At the r2SCAN level, one helium atom introduced into the amorphous W<sub>2</sub>N structure (average over structural realizations) (remark: not checked against measurements; leaves out a cell with no converged saddle; a learned potential made the glass) shows a zero-point correction to the activation energy of permeation (from He gas) of 0.10 eV and a zero-point energy correction to the activation energy for diffusion of 0.01 eV.
According to r2SCAN, one oxygen atom introduced into the amorphous TaB<sub>2</sub> structure (average over structural realizations) (remark: not checked against measurements; a saddle's energy may be too low, if the glass itself settled; one hop may have a higher saddle; an unconverged hop may be higher; a learned potential made the glass) has a zero-point correction to the activation energy of permeation (from triplet O2 gas) of 0.03 eV.